Calculated properties

We ran one-shot HSE06 on r2SCAN+rVV10 orbitals and geometries on free-standing rs-MgO(100) (bulk space group Fm-3m, thickness of 7 cation layers) (3×3 cell, bare, 1 Sr_Mg per 79 Å² cell, dopants in the outermost cation layer) (remark: the same calculation in r2SCAN+rVV10 missed its lab check) and found that its strontium segregation energy relative to the mid-slab position, negative values favorable is -2.678 eV per Sr.